First-principles data

With DFT-PBEsol, we obtain for BiSb3O2S4 in Cm (remark: doubtful) an electron effective mass of 0.28 m_e. With DFT-PBEsol, we obtain for HfMoO5 in Pm an electron effective mass of 0.93 m_e. With r2SCAN+D3(BJ), we obtain for a 2D slab of InTe in R-3m (2 ML) (remark: doubtful) an electron effective mass of 0.32 m_e. Calculations on ordered Ba0.25Ca0.75MgPH in I4mm with DFT (r2SCAN) yield an electron effective mass of 0.40 m_e. Calculations on AgBSe2 in P-1 with PBEsol+D3(BJ) yield an electron effective mass of 0.30 m_e. With r2SCAN+D3(BJ), we obtain for SrO4Cl2 in Ccce an electron effective mass of 0.71 m_e. With DFT (r2SCAN), we obtain for Ga3TeSeS in Cm an electron effective mass of 0.20 m_e. Calculations on a 2D slab of ordered In0.75Ga0.25Se0.75S0.25 in Pm (1-layer-thick film) with HSE06+D3(BJ) yield an electron effective mass of 0.19 m_e. With DFT (r2SCAN), we obtain for K2TlBr3 in Immm an electron effective mass of 0.53 m_e. Calculations on Tl2SeBr6 in I4/m with r2SCAN+rVV10 yield an electron effective mass of 0.51 m_e. Calculations on MgGeO3 in P21/m with mTASK yield an electron effective mass of 0.47 m_e. With r2SCAN-L, we obtain for ordered Mg0.5Zn0.5SiO3 in C2/c an electron effective mass of 0.49 m_e. With MVS, we obtain for a 2D slab of rhombohedral As2Te3 (2 ML) an electron effective mass of 0.12 m_e. Calculations on Cs2HfCl4Br2 in C2/m with DFT-PBEsol (remark: doubtful) yield an electron effective mass of 1.87 m_e. Calculations on Cs2NH5 in Cm with BLYP+D3(BJ) (remark: doubtful: it relaxed to a cell whose proportions differ from the given one's by over 8%) yield an electron effective mass of 0.86 m_e. Calculations on Ba3LaY3O9 in R3 with DFT (r2SCAN) yield an electron effective mass of 0.48 m_e.